compound & space group & case & method & remark & result \\
\hline
Cu$_2$AgNi & P4mm, no. 99 & - & DFT-PBEsol & - & lowest optical-branch frequency at the BZ center (negative for an imaginary mode) 116.1 cm-1 \\
B1 cadmium(II) sulfide & - & -1% biaxial strain in the (110) plane & rVV10 & - & lowest optical-branch frequency at the BZ center (negative for an imaginary mode) 122.5 cm-1 \\
ordered Mo$_{0.25}$W$_{0.75}$ & Immm, no. 71 & - & SevenNet-l3i5 (machine-learned potential) & - & lowest optical-branch frequency at the BZ center (negative for an imaginary mode) 104.9 cm-1 \\
InGa3P3Sb & Pm & +4.5% shear strain between [010] and [100] & DFT (r2SCAN) & - & lowest optical-branch frequency at the BZ center (negative for an imaginary mode) 50.08 cm-1 \\
GeSH2 & Cm & - & rev-vdW-DF2 & - & lowest optical-branch frequency at the BZ center (negative for an imaginary mode) 67.36 cm-1 \\
Cu$_3$AuPd$_2$ & P4/mmm, no. 123 & - & hybrid DFT (HSE06) & - & lowest optical-branch frequency at the BZ center (negative for an imaginary mode) 86.02 cm-1 \\
GaZn$_2$LiO$_4$ & I-42m, no. 121 & - & DFT (r2SCAN) & - & lowest optical-branch frequency at the BZ center (negative for an imaginary mode) 154.4 cm-1 \\
TeN$_2$ & Fd-3m, no. 227 & - & hybrid DFT (HSE06) & - & lowest optical-branch frequency at the BZ center (negative for an imaginary mode) -233.3 cm-1 \\
CdZn3S3Te & P3m1 & +0.75% uniaxial strain along [1-100] & hybrid DFT (HSE06) & - & lowest optical-branch frequency at the BZ center (negative for an imaginary mode) 40.52 cm-1 \\
CaNi2InZn2 & P-3m1 & on the lattice of CaNi2AgZn2 & DFT (r2SCAN) & - & lowest optical-branch frequency at the BZ center (negative for an imaginary mode) 103.5 cm-1 \\
Zn$_3$CdMg$_2$Te$_6$ & P3m1, no. 156 & +0.8% biaxial strain in the (0001) plane & DFT (r2SCAN) & - & lowest optical-branch frequency at the BZ center (negative for an imaginary mode) 22.13 cm-1; average high-frequency dielectric constant 6.737; long-wavelength refractive index n$_∞$ averaged over polarisation directions 2.595 \\
w-indium(III) nitride & - & -1.6% uniaxial strain along [11-20] & GFN1-xTB (tight binding) & - & lowest optical-branch frequency at the BZ center (negative for an imaginary mode) 67.82 cm-1 \\
InAu$_3$Sc$_4$ & R-3m, no. 166 & - & PET-OMat-S (machine-learned potential) & - & lowest optical-branch frequency at the BZ center (negative for an imaginary mode) 22.70 cm-1 \\
Ge3Si3C2 & Cm & - & DFT (r2SCAN) & - & lowest optical-branch frequency at the BZ center (negative for an imaginary mode) 88.31 cm-1 \\
Th$_3$Te$_3$H$_3$IBr$_2$ & Cm, no. 8 & on the lattice of Th3Se3H3IBr2 & rVV10 & - & lowest optical-branch frequency at the BZ center (negative for an imaginary mode) 54.14 cm-1 \\
Cu$_4$AuZr & F-43m, no. 216 & +0.8% biaxial strain in the (111) plane & DFT-PBEsol & - & lowest optical-branch frequency at the BZ center (negative for an imaginary mode) 103.1 cm-1 \\
Mo$_3$TiS$_4$Te$_4$ & P3m1, no. 156 & +1% uniaxial strain along [11-20], other dimensions held & rVV10 & - & lowest optical-branch frequency at the BZ center (negative for an imaginary mode) 13.63 cm-1 \\
ordered Sn$_{0.125}$Ge$_{0.75}$Si$_{0.125}$ & P3m1, no. 156 & - & DFT (r2SCAN) & - & lowest optical-branch frequency at the BZ center (negative for an imaginary mode) 45.70 cm-1 \\
AgInRuH6 & P312 & on the lattice of KInRuH6 & DFT (r2SCAN) & doubtful: this method may have relaxed the cell to another structure than the given one & lowest optical-branch frequency at the BZ center (negative for an imaginary mode) -94.51 cm-1 \\
SnSrH$_6$ & Fm-3m, no. 225 & - & SevenNet-0 (machine-learned potential) & - & lowest optical-branch frequency at the BZ center (negative for an imaginary mode) -300.0 cm-1 \\
Sc$_2$SrS$_4$ & I422, no. 97 & on the lattice of SrAl2S4 & DFT (r2SCAN) & - & lowest optical-branch frequency at the BZ center (negative for an imaginary mode) 52.40 cm-1; average high-frequency dielectric constant 5.367; long-wavelength refractive index n$_∞$ averaged over polarisation directions 2.317 \\
MgTaRh2 & P4/mmm & - & DFT-PBEsol & - & lowest optical-branch frequency at the BZ center (negative for an imaginary mode) 109.1 cm-1 \\
SnKH & P2$_1$/m, no. 11 & - & DFT (r2SCAN) & - & lowest optical-branch frequency at the BZ center (negative for an imaginary mode) 74.11 cm-1 \\
Ba4B2O6BrCl & P3m1 & - & DFT (r2SCAN) & - & lowest optical-branch frequency at the BZ center (negative for an imaginary mode) 51.95 cm-1; average high-frequency dielectric constant 3.012; long-wavelength refractive index n$_∞$ averaged over polarisation directions 1.736; optical birefringence (extraordinary minus ordinary) -0.051 \\